Simulation summary

binary-encounter-Bethe (BEB) theory on G0W0 levels//ωB97X-D3(BJ) gives gaseous TaCl2(NH2) (name: amidodichlorotantalum) (remark: not checked against measurements; a ground state's spin is unsure; spin-contaminated) a total electron-impact ionization cross section at 50 eV of 14.8 Å², a total electron-impact ionization cross section at 70 eV of 15.3 Å², a total electron-impact ionization cross section at 100 eV of 14.6 Å², a total electron-impact ionization cross section at 200 eV of 11.2 Å², a total electron-impact ionization cross section at 500 eV of 6.47 Å² and a total electron-impact ionization cross section at 1000 eV of 3.89 Å².